crystal & space group & method & energy separation ΔE to the next valence band [eV] \\
\hline
BaBe(AsO4)F & Cc & DFT-r2SCAN & 0.02 \\
Rb4U3O8(AsO4)2 & P21/m & DFT-r2SCAN & 0.00 \\
BaScAsH2 & Cmcm & DFT-r2SCAN & 0.32 \\
strontium lanthanum scandium oxide (SrLaScO4) & I4mm & DFT-r2SCAN & 0.00 \\
KNa2Sn2Cl7 & Imm2 & r²SCAN+rVV10 & 0.30 \\
CsK2SbS4 & I-42m & r²SCAN+rVV10 & 0.00 \\
RhGeTe3 & R-3 & r²SCAN+rVV10 & 0.16 \\
Cr2Ta2O11 & R-3m & r²SCAN+rVV10 & 0.00 \\
RaCuSF & P4/nmm & DFT-r2SCAN & 0.00 \\
barium antimonide (Ba2Sb3) & P2_1/c & r²SCAN+rVV10 & 0.00 \\
Cs2SBr6 & Fm-3m & r²SCAN+rVV10 & 0.00 \\
KHo(SO4)2·H2O & P2_1/c & DFT-r2SCAN & 0.00 \\